At the DFT (r2SCAN) level, K3NdV2O8 in P21/m shows an n-type DOS effective mass of 13 m₀, an effective density of states in the conduction band at 300 K of 1.1e+21 cm⁻³, an energy offset of the second conduction band from the first of 0.03 eV, a hole effective mass mh* of 12 m₀, a hole density-of-states effective mass of 17 m₀ and a Nv at 300 K of 1.7e+21 cm⁻³. According to r2SCAN+rVV10, SrI2 in Pbca has an n-type DOS effective mass of 2.7 m₀, an effective density of states in the conduction band at 300 K of 1.1e+20 cm⁻³, an energy offset of the second conduction band from the first of 0.00 eV, a hole effective mass mh* of 2.2 m₀, a hole density-of-states effective mass of 7.1 m₀ and a Nv at 300 K of 4.7e+20 cm⁻³. According to r2SCAN+rVV10, In5P3S3 in Pmm2 has an n-type DOS effective mass of 0.15 m₀, an effective density of states in the conduction band at 300 K of 1.5e+18 cm⁻³, an energy offset of the second conduction band from the first of 1.03 eV, a hole effective mass mh* of 1.5 m₀, a hole density-of-states effective mass of 3.1 m₀ and a Nv at 300 K of 1.4e+20 cm⁻³. According to r2SCAN+U, Sr3LaMn2W2O12 in P1 has an n-type DOS effective mass of 4.9 m₀, an effective density of states in the conduction band at 300 K of 2.7e+20 cm⁻³, an energy separation to the next conduction band of the same spin of 0.03 eV, a hole effective mass mh* of 8.6 m₀, a hole density-of-states effective mass of 10 m₀ and a Nv at 300 K of 8.2e+20 cm⁻³. According to r2SCAN+rVV10, Na2MnTe2 in Ibam has an n-type DOS effective mass of 1.0 m₀, an effective density of states in the conduction band at 300 K of 2.6e+19 cm⁻³, an energy separation to the next conduction band of the same spin of 0.12 eV, a hole effective mass mh* of 2.5 m₀, a hole density-of-states effective mass of 4.9 m₀ and a Nv at 300 K of 2.7e+20 cm⁻³. At the r2SCAN+rVV10 level, BaSe2 in C2/c shows an n-type DOS effective mass of 0.81 m₀, an effective density of states in the conduction band at 300 K of 1.8e+19 cm⁻³, an energy offset of the second conduction band from the first of 0.16 eV, a hole effective mass mh* of 1.6 m₀, a hole density-of-states effective mass of 3.9 m₀ and a Nv at 300 K of 1.9e+20 cm⁻³. At the DFT (r2SCAN) level, K3Cu3P2 in R-3m shows an n-type DOS effective mass of 1.2 m₀, an effective density of states in the conduction band at 300 K of 3.2e+19 cm⁻³, an energy offset of the second conduction band from the first of 1.20 eV, a hole effective mass mh* of 1.3 m₀, a hole density-of-states effective mass of 2.5 m₀ and a Nv at 300 K of 9.9e+19 cm⁻³. At the r2SCAN+U level, LiFeV(P2O7)2 in P1 shows an n-type DOS effective mass of 5.7 m₀, an effective density of states in the conduction band at 300 K of 3.4e+20 cm⁻³, an energy separation to the next conduction band of the same spin of 0.18 eV, a spin splitting between the conduction band edges of 0.85 eV, a hole effective mass mh* of 24 m₀ and a hole density-of-states effective mass of 9.8 m₀. At the r2SCAN+rVV10 level, C14H10CuN6O4 in Cc shows an n-type DOS effective mass of 6.3 m₀, an effective density of states in the conduction band at 300 K of 4e+20 cm⁻³, an energy separation to the next conduction band of the same spin of 0.02 eV, a spin splitting between the conduction band edges of 1.29 eV, a hole effective mass mh* of 2.9 m₀ and a hole density-of-states effective mass of 2.8 m₀. At the r2SCAN+rVV10 level, C22H16O in P-1 shows an n-type DOS effective mass of 14 m₀, an effective density of states in the conduction band at 300 K of 1.3e+21 cm⁻³, an energy offset of the second conduction band from the first of 0.02 eV, a hole effective mass mh* of 3.9 m₀, a hole density-of-states effective mass of 3.2 m₀ and a Nv at 300 K of 1.4e+20 cm⁻³. At the DFT (r2SCAN) level, SrEu2Ti2O7 in I4/mmm shows an n-type DOS effective mass of 4.6 m₀, an effective density of states in the conduction band at 300 K of 2.5e+20 cm⁻³, an energy separation to the next conduction band of the same spin of 0.00 eV, a hole effective mass mh* of 35 m₀, a hole density-of-states effective mass of 24 m₀ and a Nv at 300 K of 2.9e+21 cm⁻³. At the r2SCAN+U level, Ba2CoNbO6 in I4/mmm shows an n-type DOS effective mass of 8.2 m₀, an effective density of states in the conduction band at 300 K of 5.8e+20 cm⁻³, an energy separation to the next conduction band of the same spin of 0.00 eV, a hole effective mass mh* of 1.3 m₀, a hole density-of-states effective mass of 1.9 m₀ and a Nv at 300 K of 6.6e+19 cm⁻³. At the DFT (r2SCAN) level, EuGd2BeO5 in P21/c shows an n-type DOS effective mass of 2.4 m₀, an effective density of states in the conduction band at 300 K of 9.4e+19 cm⁻³, an energy separation to the next conduction band of the same spin of 0.00 eV, a spin splitting between the conduction band edges of 0.14 eV, a hole density-of-states effective mass of 25 m₀ and a Nv at 300 K of 3.1e+21 cm⁻³. At the DFT (r2SCAN) level, YCrNpO6 in P-31c shows an n-type DOS effective mass of 7.8 m₀, an effective density of states in the conduction band at 300 K of 5.4e+20 cm⁻³, an energy separation to the next conduction band of the same spin of 0.00 eV, a spin splitting between the conduction band edges of 0.23 eV, a hole effective mass mh* of 3.0 m₀ and a hole density-of-states effective mass of 2.9 m₀. At the r2SCAN+rVV10 level, C6H18N8O6S2 in P-1 shows an n-type DOS effective mass of 2.4 m₀, an effective density of states in the conduction band at 300 K of 9.4e+19 cm⁻³, an energy offset of the second conduction band from the first of 0.46 eV, a hole effective mass mh* of 20 m₀, a hole density-of-states effective mass of 16 m₀ and a Nv at 300 K of 1.6e+21 cm⁻³. At the DFT (r2SCAN) level, Li4TmY3Se8 in R-3m shows an n-type DOS effective mass of 0.84 m₀, an effective density of states in the conduction band at 300 K of 1.9e+19 cm⁻³, an energy offset of the second conduction band from the first of 0.02 eV, a hole effective mass mh* of 0.78 m₀, a hole density-of-states effective mass of 2.1 m₀ and a Nv at 300 K of 7.9e+19 cm⁻³.